Simulation summary

When 2H-SiC (-0.5% (10-10) biaxial strain) is calculated with PBE, the calculated smallest direct gap is 3.903 eV. In the lab, unstrained SiC (3C, F-43m) shows a smallest direct gap of 6.0 eV (298 K).

When rock-salt TiC (space group Fm-3m) (+1.6% biaxial strain in the (110) plane, other dimensions held) is calculated with PBEsol, the density of states within about 0.2 eV of the Fermi level is 0.153 states/eV per atom, the mean Fermi velocity is 5.511 10⁵ m/s, the Drude plasma energy (mean over directions) is 3.555 eV, the resistivity times mean free path, ρλ (mean over directions) is 23.98 10⁻¹⁶ Ω m², the energy relative to the unstrained cell is 9.931 meV/atom and the mean in-plane stress, positive in tension is 9.710 GPa.

When MgPb<sub>3</sub>Se<sub>4</sub> (space group Pm-3m, No. 221) is calculated with PBEsol, the bulk modulus is 56 GPa.

When rock-salt NaCl (space group Fm-3m) is calculated with PBEsol, the elastic constant C44 is 12.12 GPa, the Poisson's ratio (Hill average) is 0.254, the longitudinal speed of sound in a polycrystal is 4.627 km/s, the transverse speed of sound in a polycrystal is 2.656 km/s and the elastic Debye temperature is 314.0 K. When NaCl (Fm-3m) is measured, the C44 is 12.8 GPa (293 K), the Poisson's ratio is 0.254 (rock salt, 300 K, Hill average of measured single-crystal constants, ultrasonic pulse), the longitudinal speed of sound is 4.63 km/s (298 K), the transverse speed of sound is 2.603 km/s (rock salt, 295 K, Hill average of measured single-crystal constants, ultrasonic pulse) and the Debye temperature is 321 K (from elastic constants).

When beta-NaN<sub>3</sub> (pressure: 10 GPa) is calculated with r2SCAN, the mean electron mass is 1.28 m_e.

When Li<sub>4</sub>Mg<sub>3</sub>ZnAs<sub>4</sub> (space group P-43m, No. 215) is calculated with PBEsol, the volume is 18.8 Å³/atom.

When CoAl<sub>3</sub> (space group P4/mmm, No. 123) is calculated with PBEsol, the density of states within about 0.2 eV of the Fermi level is 0.456 states/eV per atom, the mean Fermi velocity is 5.709 10⁵ m/s, the shear modulus (Hill average) is 35.53 GPa, the Young's modulus (Hill average) is 96.46 GPa, the elastic constant C11 is 241.2 GPa and the elastic constant C12 is 61.33 GPa.

We ran r2SCAN on tetragonal PtS and found that its calculated band gap is 0.69 eV. As measured, it has a band gap of 0.64 eV (thermal gap).